Formula  Symmetry  Method  Remark  Result
orthorhombic InLa2Sb  #63  r2SCAN+rVV10  -  elastic constant (C44) 18.5 GPa; elastic constant (C55) 56.9 GPa; elastic constant (C66) 19.6 GPa
monoclinic Rb3Sb2ScTe6  #12  r2SCAN+rVV10  -  elastic constant (C44) 21.8 GPa; elastic constant (C55) 21.8 GPa; elastic constant (C66) 22.3 GPa; elastic constant (C15) -11.0 GPa; elastic constant (C25) 11.0 GPa; elastic constant (C35) 0.1 GPa
rhombohedral Cr3Mg2S8Ti  #166  r²SCAN  -  elastic constant (C11) 140 GPa; elastic constant (C12) 63.5 GPa; elastic constant (C13) 56.5 GPa; elastic constant (C33) 147 GPa; elastic constant (C44) 22.7 GPa; elastic constant (C14) 10.4 GPa
Sc7Cl10  C2/m  r²SCAN  -  elastic constant (C44) 20.7 GPa; elastic constant (C55) 7.0 GPa; elastic constant (C66) 16.1 GPa; elastic constant (C15) -3.5 GPa; elastic constant (C25) 1.5 GPa; elastic constant (C35) -1.3 GPa
hexagonal molybdenum(IV) sulfide (MoS2)  #187  r2SCAN+rVV10  elastically unstable  elastic constant (C11) 212 GPa; elastic constant (C12) 54.0 GPa; elastic constant (C13) 5.1 GPa; elastic constant (C33) 35.0 GPa; elastic constant (C44) -7.7 GPa
Ba2Au3GaAl4  P-4m2  r²SCAN  -  elastic constant (C11) 118 GPa; elastic constant (C12) 35.7 GPa; elastic constant (C13) 56.8 GPa; elastic constant (C33) 93.7 GPa; elastic constant (C44) 33.3 GPa; elastic constant (C66) 20.1 GPa
monoclinic Cr3O8  #12  r2SCAN+U+rVV10  -  elastic constant (C44) 29.9 GPa; elastic constant (C55) 33.6 GPa; elastic constant (C66) 34.2 GPa; elastic constant (C15) 5.4 GPa; elastic constant (C25) -8.1 GPa; elastic constant (C35) 6.6 GPa
triclinic F6O2V3  #2  r2SCAN+U  -  elastic constant (C45) 0.9 GPa; elastic constant (C46) -3.7 GPa; elastic constant (C56) -9.8 GPa
orthorhombic AlAu3La4  #25  r²SCAN  -  elastic constant (C44) 24.2 GPa; elastic constant (C55) 3.6 GPa; elastic constant (C66) 31.6 GPa
tetragonal C14H6CoKN2O8  #88  r2SCAN+rVV10  -  elastic constant (C16) 5.5 GPa
monoclinic C6FeKLi3O12  #15  r2SCAN+U  -  elastic constant (C11) 49.4 GPa; elastic constant (C12) 30.3 GPa; elastic constant (C13) 32.7 GPa; elastic constant (C22) 53.9 GPa; elastic constant (C23) 32.9 GPa; elastic constant (C33) 48.1 GPa
monoclinic AlMo4Ti  #12  r²SCAN  -  elastic constant (C44) 70.1 GPa; elastic constant (C55) 77.6 GPa; elastic constant (C66) 75.9 GPa; elastic constant (C15) 7.3 GPa; elastic constant (C25) -1.6 GPa; elastic constant (C35) -19.1 GPa
orthorhombic BaSi4Y  #55  r²SCAN  -  elastic constant (C44) 51.3 GPa; elastic constant (C55) 48.8 GPa; elastic constant (C66) 24.2 GPa
tetragonal GeSi2V5  #140  r²SCAN  -  elastic constant (C11) 403 GPa; elastic constant (C12) 91.4 GPa; elastic constant (C13) 113 GPa; elastic constant (C33) 335 GPa; elastic constant (C44) 125 GPa; elastic constant (C66) 114 GPa
monoclinic HfO4V  #13  r2SCAN+U  -  elastic constant (C44) 92.1 GPa; elastic constant (C55) 97.2 GPa; elastic constant (C66) 99.1 GPa; elastic constant (C15) 12.2 GPa; elastic constant (C25) -8.8 GPa; elastic constant (C35) -14.2 GPa
Cu2Co(AsO4)2  P-1  r2SCAN+U  -  elastic constant (C24) 8.3 GPa; elastic constant (C25) 11.6 GPa; elastic constant (C26) -28.6 GPa; elastic constant (C34) 31.5 GPa; elastic constant (C35) 33.4 GPa; elastic constant (C36) -11.2 GPa
orthorhombic AlBa2SbTe5  #36  r2SCAN+rVV10  -  elastic constant (C11) 68.6 GPa; elastic constant (C12) 22.1 GPa; elastic constant (C13) 28.2 GPa; elastic constant (C22) 39.5 GPa; elastic constant (C23) 31.1 GPa; elastic constant (C33) 39.3 GPa
tetragonal O6Sc2W  #136  r²SCAN  -  elastic constant (C11) 258 GPa; elastic constant (C12) 181 GPa; elastic constant (C13) 131 GPa; elastic constant (C33) 427 GPa; elastic constant (C44) 90.1 GPa; elastic constant (C66) 186 GPa
tetragonal Au5CaGa  #119  r²SCAN  elastically unstable  elastic constant (C11) 33.7 GPa; elastic constant (C12) 170 GPa; elastic constant (C13) 86.2 GPa; elastic constant (C33) 185 GPa; elastic constant (C44) 7.3 GPa; elastic constant (C66) 22.5 GPa
monoclinic GeNi2V  #11  r²SCAN  -  elastic constant (C46) 8.4 GPa
AgV2(P2O7)2  P-1  r2SCAN+U  -  elastic constant (C45) -16.4 GPa; elastic constant (C46) -11.7 GPa; elastic constant (C56) 23.0 GPa
rhombohedral Al9CaLa2  #166  r²SCAN  -  elastic constant (C11) 117 GPa; elastic constant (C12) 34.4 GPa; elastic constant (C13) 44.1 GPa; elastic constant (C33) 143 GPa; elastic constant (C44) 24.1 GPa; elastic constant (C14) -13.1 GPa
orthorhombic SbSnTa  #70  r²SCAN  -  elastic constant (C44) 78.5 GPa; elastic constant (C55) 88.9 GPa; elastic constant (C66) 77.6 GPa
Ba2ZnRhO6  Fm-3m  r²SCAN  -  elastic constant (C11) 197 GPa; elastic constant (C12) 107 GPa; elastic constant (C44) 82.3 GPa